First-principles data

Formula & Symmetry & Functional & Mean density of states in a window of roughly ±0.4 eV centred on E_F [states/eV per atom] \\
\hline
TaCrGa & C2/m & MS-PBEl & 0.672 \\